Simulation summary

Within PET-OMat-S (machine-learned potential), ZnSc<sub>2</sub>Se<sub>4</sub> spinel is found to have a volume of 24.3 Å³ per atom.
CsRbTiBr3I3 [C2] was studied in PET-OMAD-S (machine-learned potential), where its formation energy equals -1.45 eV per atom.